First-principles data

L12 TiPd$_{3}$ | AM05 | density of states within about 0.4 eV of the Fermi level 0.903 states/eV per atom
Ca2AlGa7 (space group C222) | HISS | density of states within about 0.4 eV of the Fermi level 0.182 states/eV per atom
Nb$_{2}$CrFe$_{3}$ (space group R-3m), Cu dopant on a Cr site ($\mathrm{Cu_{Cr}}$), 1 in 4 | DFT (PBEsol) | density of states within about 0.4 eV of the Fermi level 1.261 states/eV per atom | spin polarisation near the Fermi level -8.65 % | net spin moment of the cell 8.37 μB | largest spin moment on one atom 0.966 μB
Zr$_{5}$GaSn$_{2}$ (space group C2/c) | MS1 | density of states within about 0.4 eV of the Fermi level 0.915 states/eV per atom
Ba$_{2}$MgZn$_{3}$Si$_{4}$ (space group P-4m2) | BEEF-vdW | density of states within about 0.4 eV of the Fermi level 0.252 states/eV per atom
Sb$_{8}$Te$_{3}$ (space group C2/m) | rev-vdW-DF2 | density of states within about 0.4 eV of the Fermi level 0.192 states/eV per atom
Sc$_{2}$AsSb (space group P6$_{3}$/mmc), Bi dopant on a Sb site ($\mathrm{Bi_{Sb}}$), 1 in 8 | BLYP (remark: doubtful) | density of states within about 0.4 eV of the Fermi level 0.271 states/eV per atom
super-Cmcm InSb | DFT-LDA | density of states within about 0.4 eV of the Fermi level 0.399 states/eV per atom